DFT results

Crystal & Symmetry & Functional & E_form [eV atom⁻¹] \\
\hline
CuGaW2O8 & P2/c & HSE06 & -1.84 \\
Ti12O25 & No. 12 & r2SCAN & -3.22 \\
palmierite-type barium orthovanadate & - & r2SCAN & -3.15 \\
RbHf3N4 & No. 187 & r2SCAN & -1.59 \\
MgTi3C2N2 & No. 166 & r2SCAN & -1.27 \\
Mg2SiTe4 & No. 82 & r2SCAN+rVV10 & -0.58 \\
Ti16IrPt15Ge16 & I-43m & r2SCAN & -0.96 \\
Cs2Cd2AsTeCl & I4mm & r2SCAN & -1.09 \\